{"formula": "Ta8Tc", "sg": "I4/mmm", "xc": "r²SCAN+rVV10, from the optical spectrum", "intraband plasma frequency [eV]": 6.23}
{"formula": "B19 WIr", "case": "wavelength: 555, thickness: 200", "xc": "PBEsol, from the optical spectrum", "intraband plasma frequency [eV]": 6.68}
{"formula": "LaCoSb2", "sg": "P4/nmm", "xc": "r²SCAN, from the optical spectrum", "intraband plasma frequency [eV]": 3.44}
{"formula": "LaSnO", "sg": "P4/nmm", "xc": "r²SCAN, from the optical spectrum", "intraband plasma frequency [eV]": 4.43}
{"formula": "Fe5CoGa2", "sg": "Pbam", "xc": "r²SCAN, from the optical spectrum", "intraband plasma frequency [eV]": 4.09}
{"formula": "MoFe2B4", "sg": "Immm", "case": "wavelength: 633, thickness: 10", "xc": "r²SCAN, from the optical spectrum", "intraband plasma frequency [eV]": 3.47}
{"formula": "La5Ni2Al3", "sg": "Cmcm", "xc": "r²SCAN, from the optical spectrum", "intraband plasma frequency [eV]": 1.95}
{"formula": "ZrTi7N8", "sg": "Fm-3m", "xc": "r²SCAN, from the optical spectrum", "intraband plasma frequency [eV]": 7.22}